Calculated properties

One impact of a neutral 8 eV He atom on bare W(100) (incident along the normal, on a line that passes 1.45 Å from W at the top and 1.70 Å from W at the top, slab at 0 K, depths below the host's highest atom, negative above it) was studied in r²SCAN molecular dynamics (remark: one trajectory, not a mean), where its depth coordinate of the projectile at time 0.7 fs equals -3.17 angstrom, its depth coordinate of the projectile at time 4 fs equals -2.52 angstrom, its depth coordinate of the projectile at time 7.4 fs equals -1.87 angstrom, its depth coordinate of the projectile at time 10.9 fs equals -1.23 angstrom, its depth coordinate of the projectile at time 14.9 fs equals -0.59 angstrom and its depth coordinate of the projectile at time 20.4 fs equals -0.03 angstrom.
Within r²SCAN molecular dynamics, one impact of a neutral 50 eV Ar atom on bare Si(100), with buckled dimers (p(2×2)) (incident at 75° from the normal, on a line that passes 0.90 Å from Si at the top and 1.96 Å from Si 0.7 Å below the top, slab at 0 K, depths below the host's highest atom, negative above it) (remark: one trajectory, not a mean) is found to have a depth coordinate of the projectile at time 112.8 fs of -3.07 angstrom.